Calculated properties

The reaction Ni* + F* + CH3OH(g) → Ni(OCH3)* + HF(g) at a top Ni atom (originally bonded to 5 F) on (110) facet of NiF2 (surface unit cell of 1.20 nm²) was studied in r2SCAN+rVV10 (remark: not checked against measurements), where its ΔE_uptake of the ligand equals -0.07 eV.
The Ar_{i} defect in InSb was studied in DD-RSH-CAM (remark: a lower state may be missing; this method missed its lab check), where its only stable charge state equals 0.00 e.